DFT results

We ran r²SCAN+rVV10 on initially bare α-Al2O3(0001), after adsorbing 5.1 HBr per nm² (1.37 nm² cell) and found that its mean net atomic charge (Bader) of added Br with 1 Al neighbours is -0.79 e and its mean Br-Al bond length for added Br bonded to 1 Al is 2.248 angstrom.
We ran ωB97M-V//ωB97X-D3(BJ) on dissociative electron attachment to gas-phase SnF2Cl2 yielding Cl⁻ and SnF2Cl (remark: not checked against measurements) and found that its thermochemical threshold at 0 K is -0.02 eV.
We ran r²SCAN+rVV10 on the initially bare anatase TiO2(101) surface at an adsorbed HF coverage of 5.2 nm⁻² (lateral cell area of 1.16 nm²) and found that its number of back bonds broken in the simulation cell is 0.0.
When Sb-doped SiGe (F-43m, 2.2×10²⁰ cm⁻³, 0.926% of Ge sites substituted) (ordered-alloy model without spin-orbit coupling, periodic arrangement of neutral dopant atoms, undoped bulk r2SCAN cell dimensions) is calculated with LAK on r²SCAN geometries (remark: the same calculation in HSE06 missed its lab check), the calculated energy gap change due to doping, between the band edges of host character is -0.010 eV.
When a complex of a substitutional O impurity and a substitutional Mg impurity in carbon (space group Fd-3m, cubic) (q = -1, point group Cs) is calculated with HSE06 at r²SCAN's lattice, the ⟨d(O–C)⟩ over 2 C neighbors of the defect O is 1.417 angstrom.
When the reaction Si-C + NH3 → Si-NH2 + H-C of one molecule with one Si-C bond in hydrogenated amorphous silicon carbonitride (SiCN:H) with 39% H (modelled as Si36N22C28H54) (at one 1.96 Å bond picked for a low transition state, with the attacked Si bonded to 1 N and 3 C, and the leaving C to 1 H and 3 Si at angles of 102°, 111° and 121° to the bond, at the transition state) is calculated with r²SCAN+rVV10 (remark: the glass is a bond-switching model), the partial charge of the attacked silicon from Bader analysis is 2.88 e, the net atomic charge of the leaving C from Bader analysis is -1.94 e, the Bader charge on the N atom of the molecule is -1.48 e and the Bader charge on the transferred H atom is 0.51 e.
We ran PBEsol + Boltzmann transport with a constant relaxation time on intermetallic Rb2Hg7 (space group P-3m1, trigonal) (at the r2SCAN equilibrium geometry) (remark: the same calculation in r2SCAN missed its lab check on Hall coefficients for a constant mean free path) and found that its low-field Hall coefficient R_0 for H ∥ a at T = 295 K is -2.64 ×10⁻¹⁰ m³/C, its ordinary weak-field Hall coefficient at 295 K with the field along the c axis (negative for electron-like carriers) is 6.61 ×10⁻¹⁰ m³/C and its orientationally averaged weak-field ordinary Hall coefficient at 295 K is 0.443 ×10⁻¹⁰ m³/C.
When an S atom (bonded to 2 H, and to Ga of the surface; donating an H bond to O) of intact adsorbed H2S on bare amorphous InGaZnO4 (coverage 0.86 per nm²) is calculated with r²SCAN on r²SCAN+rVV10 geometries (remark: one small patch, and a learned potential made the glass; at best metastable, as a reacted form is lower), the net Bader charge of the sulfur atom in the ground state is -0.05 e, the final-state Bader charge of S, including the core-hole charge is -0.11 e and the Bader electron gain ΔN of the adsorbate in response to core ionization (overestimates the transferred charge) is 0.30.
We ran r²SCAN ΔSCF on r²SCAN+rVV10 geometries on a Hf atom (bonded to 4 Cl, and to 2 Si of the surface) of intact adsorbed HfCl4 on bare Si(100) slab with p(2×2) dimer buckling (adsorbed at an areal density of 0.85/nm²) (remark: not checked against measurements; at best metastable, as a reacted form is lower; less sure for a transition metal in a compound) and found that its Hf 4f7/2 BE shift, initial-state part (reference: Hf bonded to 4 Cl in gas-phase HfCl4) is 0.38 eV.
When parallel bilayer WS2 on the sliding pathway with initial state AbA BcB and final state AbA CaC (under -1% biaxial strain, stacking listed bottom to top, anions in uppercase) is calculated with r²SCAN+rVV10 (remark: not checked against measurements), the max. interlayer shear stress is 431 MPa, the C11 component of the monolayer's 2D stiffness tensor is 171.0 N/m and the C12 component of the monolayer's 2D stiffness tensor is 37.5 N/m.
We ran PBEsol on rescaled r²SCAN geometries on a free-standing (11-20) slab, 1.17 nm thick, of tungsten carbide (space group P-6m2, hexagonal) (number of atomic layers N = 8) (remark: not checked against measurements) and found that its per-atom excess energy E_exc vs. bulk (0 K) is 0.462 eV per atom and its excess energy normalized by the nominal surface area at 0 K is 4.17 J/m2.
When a complex of a Si vacancy and an O vacancy in sinoite (disilicon dinitride oxide) (charge -1, spin 1/2, about C1 symmetry, nucleus: N with 2 Si at 1.63 Å, 3.05 Å from the atom with the most spin) is calculated with r²SCAN on HSE06 geometries (remark: in a test radical the isotropic part was over 25% off the all-electron value), the ¹⁴N Fermi contact hyperfine constant is 13.3 MHz and the b(¹⁴N) in A∥ = a + 2b is 2.58 MHz.
We ran r²SCAN+rVV10 on an O atom (bonded to Mo, and to Hf of the surface) of intact adsorbed MoO2Cl2 on fluorinated (001)-oriented m-HfO2 slab with 7.6 bridge-bonded F atoms per nm² (adsorbed at an areal density of 0.95/nm²) (remark: one of several forms of this termination; the surface is metastable, as it has a lower form; partly dissociated, with a bond stretched by over 18%) and found that its interatomic distance between bonded O and Mo atoms is 1.76 angstrom, its O–Hf bond length to the surface is 2.21 angstrom and its height along the surface normal, measured from the adsorbate-free slab's topmost heavy atom is 0.9 angstrom.
When C substituting for Si at the coincidence interface of Si-terminated CoSi2(111) with Ti(0001) (one solute atom per 0.86 nm², matched at 7:12 surface cells, rotated by 10.9°, Ti strained by -2.2% and -2.2%) is calculated with GGA-PBEsol (remark: the same calculation in r2SCAN missed its lab check; an idealized interface, with no sites tried inside the Ti; the partner has distorted; the fracture surfaces are metastable; the interface was relaxed in a higher electronic state; a lower, rearranged form isn't counted; the conductor would break within itself first), the Rice-Wang strengthening energy per solute atom (positive = strengthening, negative = embrittling), solute remaining on the Ti surface is -0.12 eV.
We ran vdW-DF2 on AlEt3 adsorbed on bare Co(0001) (intact molecule, surface coverage 1.19 nm^-2) (remark: the same calculation in r2SCAN+rVV10 missed its lab check; partly dissociated, with a bond stretched by over 18%; counts from the monomer, though the vapour can be largely dimers; at best metastable, as a reacted form is lower in r2SCAN+rVV10) and found that its E_ad (negative values indicate attraction to the surface) is -0.62 eV.
When a free-standing (10-10) slab, 1.88 nm thick, of ruthenium (space group P63/mmc, hexagonal) (16-atomic-layer slab, Ru termination on both sides, each cut 0.78 Å above the adjacent layer, 300 K, current ∥ [1-210]) is calculated with PBEsol on rescaled r²SCAN geometries (remark: not checked against measurements; functionals differ widely on its moments), the conductance per unit width in the ballistic limit (Fermi energy shifted by -0.2 eV) is 31.3 G₀/nm, the conductance per unit width in the ballistic limit (Fermi energy shifted by -0.1 eV) is 31.6 G₀/nm, the conductance per unit width in the ballistic limit (Fermi energy shifted by +0.1 eV) is 30.9 G₀/nm and the conductance per unit width in the ballistic limit (Fermi energy shifted by +0.2 eV) is 31.2 G₀/nm.
We ran harmonic transition-state theory on rev-vdW-DF2 on the reaction MoF5* + SiH3* → MoF4* + SiH3F* on the Si-terminated Mo3Si(110) surface (remark: this method missed its lab check on barriers) and found that its common logarithm of the rate constant of the forward reaction in s⁻¹ per site, at 200 °C and unit coverages is 7.3, its common logarithm of the rate constant of the forward reaction in s⁻¹ per site, at 300 °C and unit coverages is 8.2 and its common logarithm of the rate constant of the forward reaction in s⁻¹ per site, at 400 °C and unit coverages is 8.9.
When tricarbonyl(cycloheptatriene)molybdenum adsorbed on a full inhibitor layer of acetic acid (bound by AcOH + NH2* → C2H3O2* + NH3; 4.3 per nm²), less one molecule per cell, on a-Si3N4 with an areal density of 4.3 per nm² for NH2 and 4.3 per nm² for NH (lateral cell area: 1.16 nm²) is calculated with transition-state theory on HSE06-D3(BJ)//r²SCAN+rVV10 (remark: not checked against measurements; one patch of a glass that a learned potential made; the slab has a lower form; with estimated vibrations), the Arrhenius activation energy of molecular desorption at 250 °C is 0.78 eV, the decadic logarithm of the molecular desorption rate constant in s⁻¹ at 150 °C is 8.6, the decadic logarithm of the molecular desorption rate constant in s⁻¹ at 250 °C is 10.4 and the decadic logarithm of the molecular desorption rate constant in s⁻¹ at 350 °C is 11.6.
We ran ωB97M-V/SMD//B3LYP-D4 on the intermediate in the aqueous cleavage of the Si-O bond of Si(CH3)3-OSi(OH)3 (a cluster model of a silylated oxide or low-k film) by OH⁻ (3 further explicit waters, etchant at 1 mol/L, associative path; at this point: adduct) and found that its WBI of the Si–O bond to the leaving group is 0.45, its IAO atomic charge at the Si centre is 1.51 e and its IAO charge on the leaving O is -1.06 e.
When gaseous Nb(NEt2)2⁻ (triplet, anion of: bis(diethylamido)niobium) is calculated with ωB97M-V//ωB97X-D3(BJ) (remark: the singlet is spin-contaminated, so the true gap is probably about twice this), the ΔE(triplet → singlet) excluding zero-point energy is 0.36 eV.
We ran ωB97M-V//ωB97X-D3(BJ) on gas-phase cleavage of the parent ion Si(O)H2⁺ into the fragment ion SiH2⁺ and atomic O (remark: not checked against measurements; the ion is at best metastable) and found that its energy change on dissociation at 0 K is 4.80 eV.
When an O atom (bonded to 1 In, 1 Ga and 1 Zn at 1.83 to 2.18 Å) in amorphous indium gallium zinc oxide with an atomic ratio of In:Ga:Zn = 2:2:1 (undefected host, quenched structure no. 1) is calculated with HSE06 on r²SCAN geometries (remark: such values missed their lab check; a learned potential made the glass), the ¹⁷O quadrupole coupling constant (C_Q) is -4.88 MHz.
We ran GGA-PBEsol on wurtzite AlN with Zn on 16.7% of the cation sites and Zr on 16.7% of the cation sites (stress-free, one quasi-random Al32Zn8Zr8N48 cell, uniform polarization reversal through the layered hexagonal structure) (remark: not checked against measurements) and found that its switching barrier E_b is 134.8 meV per formula unit, its energy difference between the reversed and initial states at fixed dopant positions is -7.9 meV per formula unit and its spontaneous polarisation along c, taken as half the switched charge is 117.9 μC/cm2.
We ran ωB97M-V/SMD//B3LYP-D4 with no outer waters on the aqueous conversion of [Cu(C3H2O4)2(H2O)]²⁻ (square pyramidal, doublet, ligand bound by 4 carboxyl O) to [Cu(C3H2O4)2(H2O)2]²⁻ (square pyramidal, doublet, ligand bound by 3 carboxyl O) (balanced by liquid water; ligand, in any protonation state: malonate) (remark: not checked against measurements) and found that its standard-state Gibbs free energy change (25 °C) is 23.0 kJ/mol.